{"compound": "CsCl3", "space_group": "Pnma", "method": "r²SCAN+rVV10", "Cs 5p PDOS per atom integrated over occupied states": 6.0, "occupied Cs 5p band center relative to the valence band maximum [eV]": -6.07, "Cl 3p PDOS per atom integrated over occupied states": 5.3, "occupied Cl 3p band center relative to the valence band maximum [eV]": -1.70}
{"compound": "orthorhombic C16H14O6", "space_group": "Pba2", "method": "r²SCAN+rVV10 shifted to the HSE06 gap", "a-axis refractive index at 589 nm": 2.09, "n (E ∥ b, λ = 589 nm)": 2.18, "index of refraction for c-polarized light (589 nm)": 1.71}